Calculations on the reaction CoCp(CO)2 → Co(C5H5)(CO)* + CO (CoCp(CO)2 = dicarbonyl(cyclopentadienyl)cobalt) on amorphous Al2O3 with 7.2 OH per nm² (1.11 nm² cell) with r2SCAN+rVV10 (remark: one patch of a glass that a learned potential made; the slab has a lower form) yield a bond distance of the new Co-O bond in the final state of 1.94 Å.